{"formula": "Al-on-Mo substitution at the tetragonal-MoSi2(110)/α-quartz-SiO2(0001) coincidence interface, O-terminated on the SiO2 side", "case": "site of lowest segregation energy, one solute atom per 1.59 nm², near-coincidence match of 9:7 surface cells, in-plane rotation 19°, misfit accommodated by straining SiO2 4.4% and 4%", "xc": "r²SCAN", "remark": "an idealized interface, with no sites tried inside the SiO2; the partner has distorted", "shortest Al-O distance from the solute [angstrom]": 1.73, "atoms-in-molecules (AIM) charge of the Al solute atom [e]": 2.14, "Voronoi volume VV of solute Al [Å^3]": 17.1}